Calculated properties

formula & space group & case & functional & result \\
\hline
Al₄PAsSb₂ & No. 8 & under biaxial strain of +2% in the (100) plane, other dimensions fixed & MACE-MPA-0+D3(BJ) (machine-learned potential) & lowest ω_opt(Γ) (< 0 if imaginary) 64.47 cm-1 \\
MgGeN₂ (magnesium germanium nitride) & No. 156 & - & DFT (PBE) & lowest ω_opt(Γ) (< 0 if imaginary) 158.0 cm-1 \\
ThGa2 & P6/mmm & +1.5% biaxial strain in the (0001) plane, other dimensions held & DFT (r2SCAN) & lowest ω_opt(Γ) (< 0 if imaginary) 17.27 cm-1 \\
W₂MoC₃ & No. 187 & - & PET-OMat-S (machine-learned potential) & lowest ω_opt(Γ) (< 0 if imaginary) 139.2 cm-1 \\
InAl₅N₆ & No. 155 & - & DFT (PBE) & lowest ω_opt(Γ) (< 0 if imaginary) -239.9 cm-1; orientationally averaged electronic relative permittivity ε_r,∞ 5.206; n_avg (long-wavelength limit, mean over directions) 2.282; Δn (n_e − n_o) 0.178 \\
spinel ZnCr2S4 & Fd-3m & -1.5% uniaxial strain along [001], other dimensions held & PET-OMat-S (machine-learned potential) & lowest ω_opt(Γ) (< 0 if imaginary) 119.0 cm-1 \\
TiVSi₂ & No. 47 & - & PET-MAD-S 1.6 (machine-learned potential) & lowest ω_opt(Γ) (< 0 if imaginary) 87.23 cm-1 \\
KLiTe2 & P63/mmc & - & DFT (PBEsol) & lowest ω_opt(Γ) (< 0 if imaginary) -37.73 cm-1 \\
YSc₂Al₂As₅ & No. 160 & - & MACE-MPA-0 (machine-learned potential) & lowest ω_opt(Γ) (< 0 if imaginary) 45.03 cm-1 \\
TlCaCl₃ (thallium calcium chloride) & No. 221 & lattice parameters set to CsCaCl₃ values & DFT (PBE) & lowest ω_opt(Γ) (< 0 if imaginary) -41.65 cm-1 \\
HgZnSe2 & P63mc & - & Stillinger-Weber (force field) & lowest ω_opt(Γ) (< 0 if imaginary) 31.12 cm-1 \\
InAl₅P₆ & No. 156 & - & GFN1-xTB (tight binding) & lowest ω_opt(Γ) (< 0 if imaginary) 40.07 cm-1 \\
Ge₂HfZrO₆ & No. 160 & - & SevenNet-0 (machine-learned potential) & lowest ω_opt(Γ) (< 0 if imaginary) 71.49 cm-1 \\
NbAs (niobium arsenide) & No. 109 & +2% biaxial strain parallel to (001) & DFT (PBE) & lowest ω_opt(Γ) (< 0 if imaginary) 135.5 cm-1 \\
Na₂PdC₂ & No. 164 & -1% biaxial strain parallel to (0001) & DFT (PBEsol) & lowest ω_opt(Γ) (< 0 if imaginary) 89.39 cm-1 \\
PtNiAgCu₅ & No. 25 & - & EAM (force field) & lowest ω_opt(Γ) (< 0 if imaginary) 90.46 cm-1 \\